Computed values

With r2SCAN, we obtain for monoclinic SrHfV2WO11 in Cc, no. 9 an electronic dielectric permittivity εel (r2SCAN meta-GGA) of 4.04.
With r2SCAN, we obtain for tetragonal AgMgBeAlTe4 in I-4, no. 82 an electronic dielectric permittivity εel (r2SCAN meta-GGA) of 6.72.
Calculations on Cs2MgCl4 in Pnma with r2SCAN yield an electronic dielectric permittivity εel (r2SCAN meta-GGA) of 2.39.
With r2SCAN, we obtain for rhombohedral ZnGa4ON4 in R3m, no. 160 an electronic dielectric permittivity εel (r2SCAN meta-GGA) of 5.30.
Calculations on BeAlAsTe in Pmm2 with r2SCAN yield an electronic dielectric permittivity εel (r2SCAN meta-GGA) of 7.88.
Calculations on cubic Sn3P4 in P-43m, no. 215 with r2SCAN yield an electronic dielectric permittivity εel (r2SCAN meta-GGA) of 12.29.
Calculations on rhombohedral thallium metaborate (TlBO2) in R-3, no. 148 with r2SCAN yield an electronic dielectric permittivity εel (r2SCAN meta-GGA) of 3.87.
Calculations on tetragonal CdZn3Te4 in I-42m, no. 121 with r2SCAN yield an electronic dielectric permittivity εel (r2SCAN meta-GGA) of 7.80.